First-principles data

At the r²SCAN level, a lead atom occupying an indium lattice site in CuPt-type In₀.₅Ga₀.₅As (1 in 7) shows an a-axis lattice constant of 4.184 Å, a lattice parameter c of 20.64 Å, an average nearest-neighbor distance at the 4-coordinate dopant site of 2.737 Å and a lattice volume change on a per-atom basis of 1.779 %.